Computed values

r2SCAN+SOC run on Ti10PdSb5 [#5], neutral Ti-on-Sb antisite defect (next to 2 Pd and 8 Ti), 32-atom cell finished: density of states within about 0.4 eV of the Fermi level = 0.903 states/eV per atom
WC run on Sr2Au4InSi3 [#115] finished: density of states within about 0.4 eV of the Fermi level = 0.395 states/eV per atom
BLYP run on AuAg14Bi [#38], neutral missing Ag atom (site 5 of 7), 32-atom cell finished: density of states within about 0.4 eV of the Fermi level = 0.295 states/eV per atom
DFT-r2SCAN run on Ni3Sn-type Ti3In finished: density of states within about 0.4 eV of the Fermi level = 1.122 states/eV per atom
DFT-HSE06 run on ordered CaIr2Ga1.5Al0.5 [#115] finished: density of states within about 0.4 eV of the Fermi level = 0.304 states/eV per atom
DFT-PBEsol run on LaFeAl11 [#2] finished: density of states within about 0.4 eV of the Fermi level = 0.468 states/eV per atom
DFT-PBEsol run on Nb4CoPt3Ge4 [#6] finished: density of states within about 0.4 eV of the Fermi level = 0.625 states/eV per atom, energy of mixing from NbCoGe and NbPtGe in the Pnma structure = -1.126 meV/atom
DFT-PBEsol run on rhombohedral BaBiO3, Pb incorporated on the Bi sublattice (site 1 of 2), 1 in 6 finished: density of states within about 0.4 eV of the Fermi level = 0.115 states/eV per atom
HISS run on Ta2AlC [#160], neutral missing C atom, 28-atom cell finished: density of states within about 0.4 eV of the Fermi level = 0.243 states/eV per atom
DFT-PBEsol run on Hf2Mn3Fe [#166], Mg incorporated on the Mn sublattice, 1 in 12 finished: density of states within about 0.4 eV of the Fermi level = 1.062 states/eV per atom, spin polarisation near the Fermi level = 15.21 %, net spin moment of the cell = 10.93 μB, largest spin moment on one atom = 1.484 μB
DFT-HSE06 run on Mo3C2Si [P63/mmc] finished: density of states within about 0.4 eV of the Fermi level = 0.522 states/eV per atom
DFT-HSE06 run on NbMo3 [#225], Mn incorporated on the Mo sublattice (next to 8 Mo), 4.17% Mn finished: density of states within about 0.4 eV of the Fermi level = 0.443 states/eV per atom
OFR2 run on Mo6NiRh [#200] finished: density of states within about 0.4 eV of the Fermi level = 1.152 states/eV per atom, energy of mixing from Mo3Rh and Mo3Ni in the Pm-3n structure = 7.180 meV/atom
DFT-PBEsol run on Ti5V3C2N2 [#8], B incorporated on the C sublattice (next to 3 Ti and 3 V), 1 in 4 finished: density of states within about 0.4 eV of the Fermi level = 0.558 states/eV per atom
HSEsol run on YAuSi [#194], Ga incorporated on the Si sublattice, 1 in 8 finished: density of states within about 0.4 eV of the Fermi level = 0.303 states/eV per atom
DFT-HSE06 run on YNi4Ga6 [#187], neutral Ni-on-Ga antisite defect (12-fold site), 33-atom cell finished: density of states within about 0.4 eV of the Fermi level = 0.316 states/eV per atom
DFT-PBEsol run on TaNb4VC3 [#156], neutral Ta-on-vanadium antisite defect, 36-atom cell finished: density of states within about 0.4 eV of the Fermi level = 0.492 states/eV per atom
DFT-HSE06 run on Sr3CuSn3 [P-1] finished: density of states within about 0.4 eV of the Fermi level = 0.262 states/eV per atom
MS0 run on Ta6W5Al [#12], Re incorporated on the W sublattice (site 3 of 3), 1 in 10 finished: density of states within about 0.4 eV of the Fermi level = 0.592 states/eV per atom
DFT (LDA) run on Sr2Pd4CuGa3 [#115], Zn incorporated on the Pd sublattice (site 1 of 3), 25% Zn finished: density of states within about 0.4 eV of the Fermi level = 0.462 states/eV per atom
r2SCAN+rVV10 run on Sr2Zn3Ga4Si [P-4m2], neutral Si interstitial, 30-atom cell finished: density of states within about 0.4 eV of the Fermi level = 0.268 states/eV per atom
HSEsol run on Hf2RuSi2 [#12], neutral missing Ru atom, 30-atom cell finished: density of states within about 0.4 eV of the Fermi level = 0.350 states/eV per atom
DFT (LDA) run on SiTe [#166] (remark: doubtful) finished: density of states within about 0.4 eV of the Fermi level = 0.234 states/eV per atom
HISS run on La2Pd3CuAl4 [P-4m2], Li substituting for Pd (4-fold site), 1 in 12 finished: density of states within about 0.4 eV of the Fermi level = 0.570 states/eV per atom